Simulation summary

| Compound | Case | Functional | Remark | d_C-H [Å] | d_C-Si [Å] | Perpendicular height above the outermost heavy atom of the adsorbate-free substrate [Å] |
|---|---|---|---|---|---|---|
| bare Si0.5Ge0.5(100), with buckled dimers (p(2×2)) | C atom (bonded to 3 H and Si; one of 3 alike) of intact adsorbed SiHMe3, coverage 0.82 per nm² | r2SCAN+rVV10 | one random arrangement of the alloy | 1.09 | 1.85 | 2.3 |